HSEsol predicts that Sc₂Se₂Te in Immm has a theoretical direct band gap of 2.069 eV and a directionally averaged hole effective mass (harmonic mean) of 0.247 m_e.
r2SCAN gives a (010)-oriented Ca₅As₄P₄ surface in C2/m (6.0 Å thick) a theoretical direct band gap of 1.358 eV.
HISS gives magnesium niobium sulfide (MgNb₂S₄) in Pnnm a theoretical direct band gap of 1.507 eV.
HSE06 gives GaBNP in P3m1 a theoretical direct band gap of 1.375 eV.